DFT results

1. dissociation of adsorbed H₂O₂ into 2 adsorbed OH on Ir(111) with 2.9 preadsorbed PF₃ per nm², 1.03 nm² cell: rev-vdW-DF2 (remark: this method missed its lab check on clean surfaces' barriers) activation energy from the adsorbed reactant 0.06 eV, transition-state energy relative to the separately adsorbed products 2.39 eV, difference in gas-referenced transition-state energy between the covered and clean surfaces (covered − clean) -0.05 eV